{"formula": "2H-LiTaSe2", "sg": "P63/mmc", "xc": "r²SCAN+rVV10", "modulus of rigidity (G) [GPa]": 56, "Young's modulus E [GPa]": 135}
{"formula": "rhombohedral magnesium hexafluorogermanate", "sg": "#148", "xc": "DD-r²SCANH with spin-orbit coupling", "calculated energy band gap [eV]": 13.10}